Computed values

Q: What does DFT-r2SCAN give for the NiAs-type titanium monoarsenide(0001) surface (top layer a half layer of As, then Ti)?
A: The outer atoms move out from slab middle (As) is -0.04 Å.

Q: What does DFT-r2SCAN give for the barium zinc oxide(10-10) surface (P3121) (top layer O, then BaZn and, on the other side, top layer O, then Ba)?
A: The mean surface energy is 0.99 J/m², the filled surface states above valence top is 0.43 eV, the empty surface states below conduction bottom is 0.22 eV and the mean tensile surface stress averaged over directions is -0.2 N/m.